First-principles data

Crystal; Space group; Case; Method; Formation energy per atom [eV/atom]; lab value
Al2GeO6H2; Pna21; -; r2SCAN; -2.31; -
6R-CaSi2; -; -; r2SCAN+rVV10; -0.44; formation enthalpy = -151.04 kJ/mol
osmium platinum silicide OsPt3Si4; Pm; -; r2SCAN; -0.65; -
ruthenium niobium nitride RuNb15N20; Cm; -; r2SCAN; -1.12; -
YTiSi; P4/nmm; no spin; r2SCAN+rVV10; -0.72; -
indium gallium phosphide In3GaP4; I-42m; -; r2SCAN+rVV10; -0.38; -
CaMo5O8; P21/c; -; HSE06; -1.96; -
Cs2SeS; P21/c; -; r2SCAN; -1.11; -
terbium platinum silicide Tb2Pt12Si7; P-3; -; r2SCAN; -0.96; -
Sc2MgS4 thiospinel; -; -; r2SCAN; -2.06; -
PbGeS2; Pmc21; -; HSE06+D3; -0.45; -
TbTcAl; Imma; -; r2SCAN; -0.46; -